Within transition-state theory on ωB97M-V//r2SCAN+rVV10, Mo(CO)6 adsorbed on a full inhibitor layer of pivalic acid (bound by tBuCOOH + OH* → C5H9O2* + H2O; 2.8 per nm²) on OH-terminated amorphous SiO₂ (4.1 OH nm⁻²) (1.45 nm² cell, gas at 10 Pa) (remark: not checked against measurements; one patch of a glass that a learned potential made; the slab has a lower form; with estimated vibrations) is found to have a log10 of the equilibrium fractional coverage by the intact molecule, ignoring reactions (250 °C) of -7.6.